Relaxed structures from a DFT study of these cases:
- an O vacancy with added Se near the interface of amorphous SiO2 on amorphous InGaZnO4
- an O vacancy near the interface of amorphous SiO2 on amorphous InGaZnO4

They can include metastable forms and reference structures, such as a clean host or a free molecule. Learned potentials proposed many of the starting structures, and made any amorphous part.

A periodic cell (Ga20In20O149SeSi35Zn20, charge +1, net moment 1 μB), relaxed in HSE06:
245
Lattice="11 0 0 0 11 0 0 0 26.3236" pbc="T T T"
O 6.87 4.561 0.013
O 4.758 10.314 0.019
Si 9.312 10.075 0.105
O 7.622 9.964 0.186
O 9.76 0.542 0.434
O 6.71 1.9 0.413
O 1.544 7.499 0.517
Zn 8.838 2.143 0.55
O 4.644 3.767 0.575
Zn 0.426 5.811 0.566
Ga 6.274 0.158 0.709
O 2.167 2.494 0.714
O 2.148 10.444 0.806
In 5.377 5.811 0.91
O 9.518 6.043 0.988
O 6.62 7.473 1.124
O 9.986 9.039 1.188
In 8.591 7.596 1.849
Ga 0.924 8.712 1.909
Zn 3.007 3.86 1.954
In 1.922 0.997 2.179
O 9.06 3.192 2.161
O 1.054 4.721 2.17
O 6.041 10.783 2.475
O 4.303 5.417 2.68
Zn 4.592 9.379 2.685
Ga 10.694 3.59 2.828
O 2.703 8.456 2.847
O 10.994 7.463 3.094
O 0.757 10.261 3.098
O 6.001 2.836 3.182
O 0.476 2.012 3.322
Zn 7.856 2.449 3.424
O 3.151 2.523 3.437
O 3.511 10.926 3.357
O 8.159 8.511 3.663
Ga 5.53 4.5 3.78
Zn 3.648 6.994 3.767
Zn 7.407 10.269 3.821
O 6.995 5.602 3.934
Zn 0.823 5.869 3.854
In 5.036 1.2 3.993
O 8.556 0.806 4.211
O 5.132 8.227 4.236
Ga 2.23 9.842 4.163
O 10.35 4.492 4.471
In 10.636 0.585 4.577
Zn 6.828 7.39 4.839
In 9.952 8.098 4.765
O 2.384 6.136 4.978
Ga 2.561 2.17 5.159
In 8.393 4.897 5.331
O 6.194 10.912 5.267
O 1.745 0.53 5.401
O 4.742 4.564 5.447
O 7.279 3.115 5.597
O 10.613 9.79 5.629
O 2.653 8.99 5.708
O 4.269 1.875 5.914
O 8.613 6.914 5.858
Zn 5.049 9.346 5.931
O 1.829 3.522 6.228
Zn 10.831 3.529 6.245
O 0.179 7.043 6.183
In 7.877 1.172 6.337
O 10.075 1.716 6.329
Ga 3.12 4.922 6.274
Ga 1.916 7.506 6.534
Ga 5.629 3.459 6.698
O 6.169 7.929 6.871
O 9.435 4.649 7.201
O 8.194 10.263 7.319
In 2.055 10.447 7.256
O 3.181 6.395 7.422
Zn 10.054 10.098 7.405
Ga 9.976 6.465 7.474
O 6.138 1.791 7.627
O 4.28 10.132 7.577
Ga 4.508 0.951 7.674
O 6.499 4.862 7.693
O 3.942 3.866 7.879
Ga 7.457 8.693 7.933
Zn 5.252 6.574 7.976
O 2.75 1.231 8.193
O 1.646 8.581 8.186
Zn 10.359 1.66 8.404
O 0.351 10.958 8.426
O 8.464 2.164 8.461
Ga 2.385 2.982 8.484
O 8.763 7.467 8.544
Ga 7.93 3.988 8.589
O 0.435 6.092 8.72
O 0.565 3.197 8.79
In 2.329 6.97 9.426
Ga 6.784 1.49 9.452
O 4.42 7.624 9.494
O 6.902 9.181 9.634
O 5.024 0.71 9.709
Ga 10.831 4.654 9.672
Zn 4.838 4.076 9.79
O 8.996 4.952 9.794
In 4.788 9.612 9.777
O 6.623 3.31 9.949
Zn 0.94 9.677 10.024
Ga 8.244 6.637 10.207
O 3.129 3.024 10.262
O 3.602 5.554 10.567
O 6.496 6.198 10.585
O 2.871 10.135 10.761
O 10.353 10.503 10.809
O 7.65 0.765 10.896
In 3.159 1.133 11.034
In 8.414 9.791 10.984
O 1.431 8.006 11.079
O 0.57 5.021 11.326
Ga 4.891 6.748 11.316
O 9.175 7.641 11.407
O 9.767 2.575 11.453
Zn 2.421 4.314 11.538
Ga 10.61 0.98 11.899
In 7.729 2.67 11.878
O 1.31 1.655 12.022
O 4.773 8.501 12.06
O 5.715 2.52 12.421
In 0.168 6.969 12.366
Zn 10.604 3.895 12.634
Se 7.667 5.177 12.669
In 2.727 8.944 12.753
O 7.557 9.475 12.846
O 3.608 1.104 13.09
O 4.509 5.761 13.126
O 9.9 0.036 13.393
O 2.145 6.92 13.44
Zn 8.44 7.812 13.425
O 2.426 4.219 13.474
Si 5.112 1.527 13.568
Ga 5.767 9.195 13.567
O 5.943 0.14 13.704
O 10.291 5.558 13.694
O 10.317 8.37 13.703
O 1.319 10.089 13.726
Zn 7.909 0.185 13.857
Si 3.065 5.678 13.933
In 1.936 2.103 14.032
O 8.238 2.103 14.039
O 10.866 2.687 14.129
Si 10.788 9.856 14.139
In 5.736 4.261 14.17
O 6.667 7.787 14.474
O 4.087 9.234 14.526
O 5.006 2.491 14.842
Si 9.491 2.562 14.988
Si 9.791 5.494 15.244
O 9.129 4.049 15.531
O 3.405 5.639 15.514
O 8.667 6.646 15.501
O 6.321 5.377 15.718
Si 7.028 6.786 15.717
O 10.334 10.032 15.699
O 2.08 2.046 16.001
Si 4.058 9.717 16.096
O 9.751 1.56 16.219
O 0.076 5.71 16.171
O 5.384 10.613 16.299
O 2.748 10.555 16.49
O 7.891 10.822 16.472
Si 9.504 0.025 16.663
O 4.394 3.775 17.095
Si 3.594 5.157 17.062
O 6.677 7.509 17.113
O 4.213 8.486 17.111
Si 2.463 1.024 17.155
Si 6.505 0.216 17.267
O 6.299 1.814 17.413
O 2.105 4.995 17.686
Si 0.588 5.545 17.681
Si 5.264 7.552 17.908
O 3.778 1.444 18.018
Si 4.952 2.551 17.966
O 4.468 6.158 17.986
O 1.27 0.921 18.234
O 9.924 10.772 18.187
O 0.556 7.03 18.323
O 10.591 4.569 18.504
O 6.459 10.565 18.746
Si 10.918 0.717 19.059
O 10.085 2.084 19.281
O 5.343 3.107 19.439
O 5.706 8.123 19.363
O 2.591 8.15 19.634
Si 10.334 3.592 19.764
Si 1.155 7.411 19.759
Si 5.857 9.648 19.926
O 4.336 10.008 20.368
O 0.259 0.045 20.476
O 3.108 3.998 20.461
O 0.164 8.411 20.546
O 1.363 6.048 20.588
O 0.639 3.543 20.699
Si 4.689 3.861 20.689
O 9.095 4.117 20.687
O 5.229 5.38 20.877
Si 3.326 8.867 20.893
Si 1.768 4.587 21.108
O 6.731 9.813 21.263
Si 0.603 9.75 21.358
O 2.174 9.621 21.738
O 4.042 7.694 21.769
O 4.963 3.024 22.041
Si 4.996 6.429 22.08
Si 8.813 3.976 22.271
O 6.466 6.966 22.43
O 7.537 3.041 22.541
O 1.909 4.724 22.705
O 10.819 9.842 22.745
O 8.889 8.051 22.849
Si 6.751 10.383 22.793
O 6.072 0.846 22.899
Si 6.108 2.442 23.007
O 10.149 3.436 22.997
O 8.533 5.42 23.009
O 8.326 10.614 23.13
Si 7.847 6.888 23.215
O 4.356 5.589 23.34
Si 9.427 9.48 23.423
O 6.082 9.376 23.84
Si 2.913 5.068 23.901
O 5.78 2.904 24.529
Si 10.559 3.459 24.563
O 2.349 6.343 24.743
O 0.726 2.376 24.826
O 2.966 3.704 24.793
O 7.572 6.921 24.825
O 9.688 9.402 25.008
O 2.974 0.927 25.098
O 2.826 9.089 25.065
O 10.874 4.948 25.165
O 9.125 3.19 25.312
Si 2.24 2.372 25.416
In 8.688 5.273 25.625
In 6.176 8.452 25.616
Si 2.741 7.586 25.704
Si 3.158 10.485 25.867
Si 5.947 3.224 26.099
O 4.292 7.293 26.189

A periodic cell (Ga20In20O149SeSi35Zn20, charge +1, net moment 1 μB), relaxed in HSE06:
245
Lattice="11 0 0 0 11 0 0 0 26.3236" pbc="T T T"
Si 9.321 10.036 0.093
O 4.761 10.278 0.075
O 7.626 9.922 0.177
O 9.758 0.511 0.391
O 6.729 1.869 0.359
O 1.586 7.461 0.529
Zn 8.867 2.12 0.591
O 4.656 3.727 0.564
Zn 0.449 5.782 0.639
Ga 6.303 0.14 0.705
O 2.194 2.464 0.761
O 2.139 10.402 0.836
In 5.4 5.767 0.878
O 9.533 6.012 1.014
O 6.63 7.439 1.137
O 10.008 9.02 1.184
In 8.61 7.58 1.845
Ga 1.013 8.706 1.913
Zn 3.045 3.847 1.997
In 1.97 0.976 2.227
O 9.141 3.142 2.197
O 1.116 4.702 2.224
O 6.121 10.782 2.478
O 4.388 5.387 2.677
Zn 4.682 9.373 2.673
O 2.8 8.446 2.844
Ga 10.756 3.57 2.897
O 6.09 2.816 3.14
O 0.109 7.443 3.083
O 0.842 10.239 3.148
O 0.564 1.998 3.402
O 3.587 10.932 3.351
Zn 7.961 2.434 3.512
O 3.241 2.533 3.498
Zn 3.767 6.981 3.742
O 8.242 8.492 3.669
Ga 5.635 4.477 3.76
Zn 7.491 10.256 3.809
In 5.122 1.205 3.99
O 7.091 5.573 4.002
Zn 0.892 5.857 3.953
O 8.689 0.728 4.228
O 5.239 8.22 4.206
Ga 2.341 9.815 4.17
O 10.415 4.478 4.522
In 10.748 0.552 4.668
In 10.053 8.097 4.734
Zn 6.921 7.382 4.835
O 2.552 6.112 4.993
Ga 2.68 2.188 5.221
O 6.268 10.901 5.258
O 4.875 4.498 5.443
O 1.872 0.547 5.469
O 7.415 2.963 5.488
In 8.377 4.869 5.519
O 2.876 9.002 5.705
O 10.815 9.719 5.667
O 8.753 6.909 5.871
Zn 5.093 9.383 5.908
O 4.394 1.875 5.974
O 0.354 6.974 6.072
Zn 10.946 3.537 6.24
In 7.987 1.092 6.336
O 1.98 3.535 6.349
Ga 3.316 4.944 6.315
O 10.166 1.733 6.378
Ga 2.073 7.502 6.486
Ga 5.794 3.381 6.663
O 6.274 8.009 6.834
O 8.435 10.265 7.246
O 9.632 4.654 7.25
In 2.213 10.46 7.29
O 6.884 4.703 7.44
Ga 10.148 6.487 7.398
O 3.349 6.427 7.451
Zn 10.276 9.848 7.489
O 4.376 10.227 7.628
O 6.312 1.777 7.693
Ga 4.625 1.046 7.764
O 4.119 3.868 7.915
Ga 7.563 8.796 7.87
Zn 5.305 6.856 8.072
O 1.664 8.561 8.063
O 2.859 1.299 8.345
Zn 10.471 1.606 8.393
O 9.027 7.69 8.423
O 0.504 10.936 8.429
Ga 2.45 3.083 8.461
Ga 8.103 3.964 8.614
O 8.599 2.149 8.665
O 0.545 6.099 8.706
O 0.629 3.19 8.853
In 2.328 7.074 9.441
O 4.311 7.886 9.497
O 6.951 9.454 9.509
Ga 6.927 1.574 9.614
Ga 10.923 4.676 9.71
O 6.54 6.576 9.727
O 5.126 0.87 9.808
Zn 4.878 4.129 9.795
O 9.079 5.039 9.8
In 4.828 9.807 9.821
O 6.691 3.427 10.031
Ga 8.368 6.749 9.96
Zn 0.928 9.866 10.119
O 3.122 3.215 10.314
O 3.814 5.694 10.578
O 10.236 10.733 10.624
O 2.871 10.239 10.78
In 3.013 1.27 10.898
In 8.43 9.825 10.934
Ga 5.16 6.928 11.025
O 1.394 8.151 11.081
O 7.715 0.947 11.202
O 0.702 5.169 11.3
O 9.204 7.718 11.256
O 9.692 2.934 11.577
Zn 2.647 4.542 11.703
Ga 10.344 1.213 11.751
O 1.14 1.617 11.905
In 7.65 3.109 12.033
O 4.789 8.497 12.053
In 0.103 7.013 12.294
Se 7.025 5.769 12.492
O 5.655 2.727 12.72
In 2.701 8.982 12.719
O 7.483 9.426 12.725
Zn 10.971 3.972 12.806
O 3.515 1.141 12.939
O 9.779 0.089 13.217
Zn 7.775 0.373 13.339
O 4.136 5.439 13.374
Zn 8.382 7.812 13.361
O 1.998 7.056 13.509
Ga 5.736 9.212 13.55
O 5.849 0.129 13.556
Si 4.976 1.485 13.569
O 1.903 4.357 13.559
O 10.152 5.63 13.634
O 10.254 8.459 13.594
O 1.218 10.26 13.724
In 1.639 1.474 13.966
O 8.117 2.204 13.997
Si 10.641 9.955 14.039
O 10.773 2.543 14.139
Si 2.696 5.698 14.083
In 5.137 4.056 14.536
O 3.995 9.312 14.474
O 6.629 8.007 14.671
O 4.737 2.15 15.005
Si 9.383 2.573 14.964
O 6.539 5.341 15.068
Si 9.735 5.525 15.2
O 9.096 4.078 15.488
O 8.656 6.71 15.523
Si 7.01 6.762 15.626
O 10.202 10.132 15.589
O 3.06 5.742 15.676
O 1.948 1.876 15.884
Si 4.015 9.685 16.076
O 9.535 1.597 16.237
O 0.025 5.67 16.155
O 5.311 10.607 16.303
Si 9.385 0.045 16.644
O 2.707 10.468 16.586
O 7.798 10.753 16.599
O 4.393 3.894 16.931
O 4.242 8.373 16.967
Si 2.385 0.985 17.121
O 6.507 6.992 17.132
Si 3.363 5.154 17.153
Si 6.413 0.231 17.282
O 6.232 1.847 17.357
Si 0.45 5.448 17.69
O 1.931 4.77 17.786
O 3.683 1.558 17.918
Si 4.887 2.61 17.857
Si 5.153 7.429 17.899
O 4.185 6.148 18.119
O 9.935 10.741 18.121
O 1.239 0.951 18.25
O 0.515 6.933 18.327
O 10.404 4.525 18.502
O 6.301 10.651 18.788
Si 10.879 0.683 19.04
O 10.012 2.025 19.298
O 5.246 3.212 19.311
O 5.67 8.133 19.263
O 2.525 8.091 19.634
Si 10.251 3.536 19.775
Si 1.091 7.347 19.765
Si 5.765 9.633 19.909
O 4.242 9.954 20.359
O 0.227 10.986 20.442
O 3.073 3.984 20.509
O 0.09 8.361 20.519
O 1.301 6.013 20.635
O 0.596 3.509 20.653
Si 4.664 3.867 20.652
O 9.046 4.053 20.737
O 5.214 5.378 20.847
Si 3.254 8.804 20.9
Si 1.709 4.543 21.131
Si 0.537 9.694 21.337
O 6.64 9.744 21.252
O 2.098 9.54 21.748
O 4.014 7.652 21.76
O 5.026 2.978 21.944
Si 4.963 6.386 22.083
Si 8.807 3.909 22.327
O 6.429 6.903 22.473
O 7.562 2.939 22.604
O 1.835 4.651 22.732
O 10.748 9.812 22.714
O 8.855 7.987 22.837
Si 6.683 10.319 22.784
O 6.014 0.788 22.881
Si 6.095 2.384 22.989
O 10.169 3.407 23.032
O 8.5 5.354 23.052
O 8.259 10.541 23.116
Si 7.821 6.829 23.239
O 4.302 5.507 23.297
Si 9.374 9.424 23.413
O 6.016 9.326 23.844
Si 2.865 5.023 23.903
O 5.721 2.862 24.495
Si 10.578 3.425 24.604
O 2.341 6.332 24.714
O 2.943 3.679 24.818
O 7.578 6.894 24.85
O 0.732 2.329 24.874
O 9.665 9.35 24.991
O 2.986 0.896 25.145
O 2.84 9.065 25.083
O 10.905 4.91 25.21
O 9.14 3.163 25.341
Si 2.246 2.339 25.461
In 8.715 5.244 25.648
In 6.182 8.422 25.629
Si 2.757 7.55 25.695
Si 3.165 10.448 25.905
Si 5.944 3.184 26.063
O 4.314 7.24 26.151
O 6.87 4.525 26.277

A periodic cell (Ga20In20O149SeSi35Zn20), relaxed in HSE06:
245
Lattice="11 0 0 0 11 0 0 0 26.3236" pbc="T T T"
O 4.786 10.261 0.047
Si 9.335 9.987 0.121
O 7.639 9.891 0.172
O 6.748 1.84 0.335
O 9.774 0.457 0.444
O 1.542 7.425 0.543
Zn 8.881 2.078 0.593
O 4.663 3.683 0.561
Ga 6.324 0.117 0.708
O 2.17 2.446 0.747
Zn 0.436 5.711 0.681
O 2.188 10.433 0.829
In 5.388 5.738 0.892
O 9.52 5.956 1.012
O 6.622 7.403 1.125
O 10 8.935 1.191
In 8.592 7.501 1.878
Zn 3.032 3.792 2.013
Ga 0.929 8.57 1.988
In 1.947 0.935 2.231
O 9.138 3.055 2.22
O 1.106 4.628 2.256
O 6.111 10.741 2.464
Zn 4.654 9.321 2.62
O 4.38 5.291 2.672
Ga 10.753 3.476 2.921
O 2.729 8.351 2.855
O 0.056 7.307 3.135
O 0.812 10.155 3.122
O 6.109 2.717 3.151
O 3.573 10.846 3.336
O 0.544 1.899 3.46
O 3.205 2.445 3.491
Zn 7.982 2.342 3.567
Ga 5.65 4.385 3.745
Zn 3.782 6.907 3.703
O 8.259 8.45 3.655
Zn 7.458 10.172 3.805
In 5.098 1.132 3.987
O 7.08 5.493 3.972
Zn 0.905 5.751 4.049
O 5.242 8.15 4.078
O 8.686 0.612 4.25
Ga 2.313 9.744 4.16
O 10.399 4.374 4.532
In 10.728 0.351 4.685
Zn 6.895 7.35 4.831
In 10.004 7.92 4.824
O 2.666 5.974 5.003
Ga 2.626 2.069 5.216
O 6.243 10.829 5.247
O 1.85 0.403 5.443
O 4.907 4.304 5.429
O 7.477 2.853 5.534
In 8.359 4.85 5.554
O 2.937 8.919 5.669
O 10.914 9.507 5.688
O 8.592 6.871 5.848
Zn 4.99 9.373 5.826
O 4.321 1.72 5.95
O 0.486 6.725 6.032
Zn 10.887 3.307 6.166
In 8.011 0.935 6.378
O 10.189 1.524 6.391
O 1.939 3.427 6.365
Ga 3.401 4.79 6.366
Ga 2.239 7.346 6.421
Ga 5.853 3.246 6.659
O 6.124 8.097 6.726
O 9.703 4.5 7.213
O 8.493 10.036 7.194
In 2.152 10.299 7.279
O 6.901 4.627 7.412
O 3.562 6.324 7.434
Zn 10.28 9.25 7.53
Ga 10.685 6.075 7.552
O 6.23 1.625 7.67
O 4.297 10.149 7.726
Ga 4.491 0.992 7.771
O 4.087 3.688 7.894
Ga 7.288 8.894 7.917
O 1.829 8.295 8.017
Zn 5.424 6.857 8.078
O 2.716 1.206 8.296
Zn 10.42 1.263 8.404
Ga 2.284 3 8.415
O 9.945 7.523 8.4
O 0.426 10.572 8.387
Ga 8.153 3.859 8.54
O 8.553 1.996 8.578
O 1.004 5.442 8.74
O 0.5 2.83 8.985
O 7.194 7.36 8.989
In 2.467 6.892 9.427
O 6.899 10.079 9.414
Ga 6.861 1.376 9.544
O 9.136 5.021 9.687
Ga 8.777 6.859 9.694
O 4.525 7.733 9.713
Zn 4.822 3.965 9.764
O 4.967 0.895 9.874
O 6.694 3.351 9.869
In 4.75 9.764 9.894
Ga 10.86 4.272 9.952
Zn 0.887 9.767 10.127
O 3.003 3.184 10.241
O 3.811 5.57 10.616
O 10.264 10.844 10.609
In 3.025 1.278 10.94
In 8.431 9.917 10.876
O 2.791 10.252 10.863
O 1.438 8.08 11.021
O 9.284 7.881 11.135
O 7.763 1.067 11.194
O 9.825 3.066 11.411
O 0.62 5.189 11.377
Ga 4.89 6.838 11.522
Zn 2.514 4.481 11.607
Ga 10.406 1.314 11.717
In 7.713 3.2 11.767
O 1.175 1.724 11.987
O 4.703 8.651 12.146
Se 7.087 5.885 12.153
In 0.062 7.12 12.271
O 5.666 2.852 12.416
O 7.407 9.574 12.64
In 2.641 9.089 12.77
O 3.547 1.327 13.005
Zn 0.056 4.135 12.957
O 9.761 0.26 13.203
Zn 7.752 0.551 13.219
O 4.227 5.975 13.251
Zn 8.262 7.932 13.304
Si 5.032 1.78 13.515
O 2.11 4.508 13.511
O 10.16 8.599 13.525
O 5.859 0.37 13.629
O 1.919 7.206 13.564
Ga 5.686 9.44 13.588
O 10.12 5.761 13.652
O 1.162 10.365 13.746
O 8.143 2.44 13.809
In 1.665 1.565 14.019
In 5.599 4.492 14.037
Si 2.785 5.904 14.037
Si 10.57 10.077 14.012
O 10.786 2.708 14.187
O 3.947 9.469 14.523
O 6.603 8.143 14.595
O 4.964 2.705 14.811
Si 9.324 2.728 14.899
Si 9.663 5.669 15.211
O 9.013 4.216 15.467
O 8.574 6.842 15.485
O 6.235 5.596 15.552
O 3.161 5.845 15.607
O 10.111 10.231 15.556
Si 6.941 6.999 15.705
O 2.041 2.023 15.905
O 9.388 1.694 16.132
Si 3.946 9.821 16.123
O 10.949 5.805 16.17
O 5.242 10.749 16.326
Si 9.308 0.153 16.61
O 2.622 10.59 16.616
O 7.738 10.806 16.654
O 4.302 3.911 17.057
Si 3.438 5.256 17.093
O 4.149 8.535 17.053
Si 2.389 1.117 17.165
O 6.589 7.529 17.186
Si 6.36 0.315 17.325
O 6.217 1.926 17.386
O 1.963 4.991 17.722
Si 0.457 5.58 17.68
Si 4.878 2.686 17.917
Si 5.151 7.615 17.925
O 3.705 1.579 17.993
O 4.31 6.247 18.034
O 9.932 10.882 18.064
O 1.204 1.151 18.252
O 0.475 7.051 18.353
O 10.455 4.602 18.497
O 6.224 10.721 18.826
Si 10.856 0.793 19.026
O 9.968 2.114 19.319
O 5.293 3.23 19.385
O 5.563 8.221 19.372
O 2.512 8.166 19.689
Si 10.256 3.626 19.771
Si 1.077 7.418 19.792
Si 5.716 9.725 19.979
O 0.224 0.034 20.392
O 3.067 4.026 20.481
O 4.211 10.053 20.487
O 1.294 6.062 20.629
O 0.065 8.412 20.559
O 0.594 3.561 20.658
Si 4.656 3.916 20.678
O 9.057 4.158 20.736
O 5.175 5.437 20.875
Si 3.229 8.871 20.971
Si 1.716 4.593 21.121
Si 0.503 9.768 21.34
O 6.646 9.818 21.286
O 3.98 7.706 21.828
O 2.05 9.601 21.797
O 4.983 3.038 21.989
Si 4.944 6.44 22.117
Si 8.8 3.95 22.317
O 6.424 6.944 22.481
O 7.544 2.98 22.551
O 1.857 4.69 22.72
O 10.677 9.927 22.689
O 8.845 8.027 22.849
Si 6.652 10.357 22.832
O 5.992 0.831 22.901
Si 6.085 2.427 22.989
O 10.149 3.419 23.024
O 8.495 5.384 23.068
O 8.215 10.571 23.216
O 4.308 5.551 23.338
Si 7.815 6.863 23.251
Si 9.356 9.463 23.441
Si 2.866 5.04 23.917
O 5.968 9.344 23.86
O 5.753 2.905 24.497
Si 10.574 3.405 24.596
O 2.321 6.336 24.729
O 0.74 2.314 24.838
O 2.937 3.684 24.814
O 7.572 6.906 24.859
O 9.708 9.346 25.001
O 3.012 0.901 25.116
O 2.83 9.055 25.102
O 10.902 4.883 25.212
O 9.142 3.126 25.338
Si 2.249 2.331 25.451
In 8.709 5.225 25.634
In 6.158 8.416 25.644
Si 2.728 7.544 25.728
Si 3.184 10.455 25.894
Si 5.964 3.167 26.075
O 4.28 7.227 26.197
O 6.883 4.51 26.306

A periodic cell (Ga20In20O149SeSi35Zn20), relaxed in HSE06:
245
Lattice="11 0 0 0 11 0 0 0 26.3236" pbc="T T T"
O 6.876 4.524 0.007
Si 9.314 10.015 0.091
O 4.764 10.285 0.05
O 7.619 9.916 0.155
O 9.757 0.494 0.355
O 6.728 1.863 0.375
O 1.569 7.459 0.53
Zn 8.87 2.103 0.584
O 4.647 3.726 0.571
Zn 0.439 5.768 0.64
Ga 6.303 0.13 0.703
O 2.187 2.455 0.745
O 2.153 10.409 0.827
In 5.389 5.772 0.894
O 9.525 6.008 1.002
O 6.622 7.444 1.137
O 9.985 9.012 1.2
In 8.602 7.561 1.86
Ga 1.015 8.672 1.941
Zn 3.038 3.832 1.995
In 1.99 0.963 2.225
O 9.143 3.115 2.189
O 1.112 4.683 2.213
O 6.138 10.749 2.47
O 4.385 5.368 2.682
Zn 4.699 9.339 2.683
O 2.802 8.421 2.844
Ga 10.761 3.537 2.888
O 6.096 2.789 3.122
O 0.1 7.411 3.087
O 0.855 10.213 3.138
O 3.609 10.901 3.339
O 0.562 1.962 3.385
Zn 7.974 2.393 3.512
O 3.238 2.499 3.477
Ga 5.643 4.449 3.747
O 8.245 8.461 3.682
Zn 3.768 6.96 3.756
Zn 7.503 10.226 3.818
In 5.143 1.175 3.983
O 7.097 5.547 3.983
Zn 0.885 5.824 3.968
O 8.714 0.686 4.222
O 5.249 8.185 4.2
Ga 2.354 9.803 4.176
O 10.417 4.446 4.505
In 10.768 0.508 4.667
In 10.053 8.063 4.751
Zn 6.927 7.348 4.855
O 2.557 6.075 4.989
Ga 2.696 2.158 5.214
O 6.279 10.87 5.247
O 1.9 0.504 5.443
O 4.885 4.461 5.428
O 7.439 2.9 5.456
In 8.374 4.83 5.51
O 2.892 8.961 5.694
O 10.866 9.671 5.667
O 4.415 1.847 5.947
O 8.755 6.865 5.868
Zn 5.105 9.369 5.906
O 0.356 6.916 6.066
Zn 10.972 3.502 6.22
O 1.988 3.511 6.313
Ga 3.332 4.904 6.32
In 8.039 1.057 6.356
O 10.217 1.696 6.363
Ga 2.077 7.463 6.468
Ga 5.808 3.326 6.632
O 6.292 8.004 6.812
O 9.658 4.607 7.225
O 8.489 10.196 7.2
In 2.218 10.42 7.286
O 6.934 4.642 7.361
O 3.365 6.406 7.434
Ga 10.165 6.437 7.413
Zn 10.322 9.727 7.509
O 4.377 10.191 7.623
O 6.317 1.717 7.661
Ga 4.623 1.007 7.757
O 4.123 3.827 7.896
Ga 7.582 8.762 7.876
O 1.643 8.514 8.032
Zn 5.263 6.912 8.056
O 2.854 1.271 8.275
Zn 10.509 1.554 8.394
O 9.057 7.659 8.419
O 0.512 10.876 8.438
Ga 2.473 3.037 8.494
Ga 8.152 3.918 8.546
O 8.621 2.086 8.58
O 0.573 6.043 8.705
O 0.651 3.152 8.864
In 2.328 7.059 9.438
O 4.287 7.913 9.498
O 6.979 9.505 9.482
Ga 6.931 1.527 9.564
O 6.54 6.642 9.621
Ga 10.952 4.634 9.738
O 5.119 0.864 9.792
Zn 4.916 4.101 9.767
O 9.105 5.005 9.756
O 6.736 3.401 9.908
In 4.844 9.805 9.867
Ga 8.352 6.698 9.978
Zn 0.98 9.885 10.177
O 3.152 3.187 10.323
O 3.863 5.679 10.485
O 10.309 10.748 10.683
O 2.894 10.272 10.837
In 8.484 9.824 10.913
In 3.077 1.285 11.048
Ga 5.206 6.906 10.997
O 7.751 0.933 11.134
O 1.414 8.128 11.085
O 9.214 7.724 11.216
O 0.735 5.174 11.323
O 9.77 2.909 11.506
Zn 2.708 4.574 11.688
Ga 10.447 1.204 11.84
In 7.722 3.122 11.883
O 1.208 1.694 12.013
O 4.792 8.485 12.044
In 0.068 7.043 12.313
O 5.708 2.687 12.442
Se 7.077 5.701 12.43
O 7.449 9.454 12.667
Zn 10.891 4.021 12.774
In 2.681 8.921 12.769
O 3.555 1.318 13.086
O 9.779 0.109 13.25
O 4.019 5.387 13.211
Zn 7.77 0.397 13.26
Zn 8.293 7.81 13.369
O 1.936 6.958 13.534
Ga 5.723 9.269 13.538
O 5.847 0.205 13.579
Si 5.087 1.645 13.554
O 1.867 4.236 13.623
O 10.106 5.639 13.649
O 10.154 8.455 13.599
O 1.203 10.128 13.663
O 8.104 2.248 13.9
In 1.773 2.018 14.045
Si 10.648 9.937 14.034
Si 2.675 5.611 14.095
O 10.723 2.62 14.153
In 5.576 4.352 14.163
O 3.999 9.297 14.479
O 6.627 8.034 14.627
O 5.044 2.521 14.886
Si 9.312 2.598 14.938
Si 9.657 5.532 15.211
O 8.981 4.093 15.479
O 8.562 6.688 15.539
O 3.102 5.682 15.646
O 10.206 10.13 15.591
O 6.135 5.539 15.656
Si 6.936 6.896 15.754
O 2.025 2.032 16.003
Si 3.98 9.729 16.067
O 9.458 1.595 16.189
O 10.958 5.668 16.16
O 5.281 10.653 16.274
O 2.663 10.538 16.509
Si 9.359 0.041 16.619
O 7.777 10.722 16.613
O 4.156 8.47 17.045
O 4.294 3.806 17.111
Si 3.426 5.15 17.144
Si 2.406 1.018 17.161
O 6.601 7.471 17.226
Si 6.392 0.215 17.286
O 6.235 1.825 17.407
Si 0.447 5.498 17.683
O 1.952 4.907 17.789
Si 4.888 2.565 17.946
Si 5.144 7.544 17.93
O 3.728 1.446 18.006
O 4.296 6.177 18.043
O 9.92 10.772 18.102
O 1.236 0.961 18.264
O 0.456 6.986 18.328
O 10.43 4.546 18.508
O 6.248 10.603 18.78
Si 10.864 0.695 19.031
O 10.009 2.043 19.295
O 5.287 3.112 19.421
O 5.532 8.142 19.391
O 2.492 8.13 19.647
Si 10.252 3.554 19.769
Si 1.063 7.37 19.761
Si 5.709 9.66 19.958
O 0.197 10.984 20.433
O 3.062 3.971 20.494
O 0.056 8.357 20.545
O 4.202 10.008 20.454
O 1.299 6.022 20.607
O 0.584 3.521 20.67
Si 4.649 3.845 20.689
O 9.037 4.065 20.726
O 5.183 5.366 20.865
Si 3.221 8.821 20.928
Si 1.708 4.557 21.114
Si 0.5 9.702 21.343
O 6.627 9.797 21.273
O 3.962 7.648 21.784
O 2.052 9.539 21.779
O 4.964 3 22.025
Si 4.937 6.396 22.082
Si 8.785 3.913 22.311
O 6.408 6.921 22.451
O 7.533 2.946 22.579
O 1.844 4.679 22.716
O 10.699 9.841 22.712
O 8.828 7.99 22.836
Si 6.652 10.333 22.815
O 5.991 0.804 22.933
Si 6.075 2.4 23.018
O 10.142 3.408 23.025
O 8.474 5.357 23.039
Si 7.792 6.83 23.228
O 8.223 10.539 23.18
O 4.304 5.528 23.323
Si 9.347 9.419 23.428
O 5.97 9.318 23.844
Si 2.863 5.03 23.902
O 5.745 2.891 24.526
Si 10.56 3.424 24.595
O 2.327 6.327 24.726
O 2.934 3.677 24.806
O 7.543 6.88 24.839
O 0.72 2.334 24.858
O 9.666 9.306 24.999
O 2.977 0.895 25.12
O 2.834 9.061 25.08
O 10.887 4.909 25.199
O 9.125 3.159 25.336
Si 2.236 2.337 25.448
In 8.699 5.243 25.642
In 6.163 8.421 25.63
Si 2.745 7.55 25.701
Si 3.166 10.452 25.891
Si 5.95 3.187 26.097
O 4.298 7.24 26.164
